Simulation summary

Fe3Co4Si (I4/mmm) was studied in PBEsol, where its density equals 8.30 g/cm³, its energy above competing phases equals 11 meV/atom and its states at Fermi level equals 0.74 per eV per atom.
a (312)-oriented cubic Nb$_6$GeSb surface (Pm-3, cubic) was studied in r2SCAN, where its surface energy equals 2.08 J/m2.
Within the study of a defect (r2SCAN+rVV10, against HSE06's band edges), a substitutional Ge impurity at the P site ($\mathrm{Ge_{P}}$) in indium(III) phosphide is found to have a defect's formation energy in mid-gap, under the growth that favours it of 0.83 eV.
Within HSE06+D3, YSc15In16S48 (P1) is found to have a calculated band gap of 2.62 eV.